DFT results

With MS2, we obtain for the (111) facet of PdAl2 (Fm-3m) (17.2 Å film) (remark: doubtful: it includes the strain energy of another functional's geometry) a surface energy γ of 1.25 J/m².
Calculations on the (010) facet of brannerite-type cadmium metavanadate (C2/m) (7.1 Å film) with DFT (PBEsol) yield a surface energy γ of 0.68 J/m².
Calculations on the (100) facet of CsFe2SiAs (I4mm) (3.7 Å film) with DFT (PBEsol) yield a surface energy γ of 1.04 J/m².
Calculations on the (100) facet of orthorhombic dinickel silicide (9.8 Å film) with revPBE (remark: doubtful: it includes the strain energy of another functional's geometry) yield a surface energy γ of 1.80 J/m².
With DFT (PBE), we obtain for the (11-20) surface of WC-type NbN (P-6m2) (5.9 Å film) (remark: doubtful: it includes the strain energy of another functional's geometry) a surface energy γ of 2.99 J/m².
Calculations on the (110) facet of ordered Sr0.5Ca0.5Te (P4/mmm) (9.7 Å film) with r2SCAN meta-GGA yield a surface energy γ of 0.33 J/m².
With DFT (PBE), we obtain for the (10-10) facet of NbCu (P6_3/mmc) (3.4 Å film) (remark: doubtful: it includes the strain energy of another functional's geometry) a surface energy γ of 2.28 J/m².
Calculations on the (010) facet of Ge2N2O (Cmc2_1) (8.7 Å film) with DFT (PBEsol) yield a surface energy γ of 1.62 J/m².